First-principles data

Within r2SCAN+rVV10, hexagonal MoSe2(0001) on top of rhombohedral Ba3As2O8(0001) is found to have an ideal work of separation of 0.324 J m⁻², a minimum distance across the interface d_min of 3.60 angstrom and an interface dipole Δ of 0.359 eV.
Within r2SCAN+rVV10, rock-salt NaH(100) on top of hexagonal CdSe(10-10) is found to have an ideal work of separation of 0.488 J m⁻², a minimum distance across the interface d_min of 1.90 angstrom and an interface dipole Δ of -2.40 eV.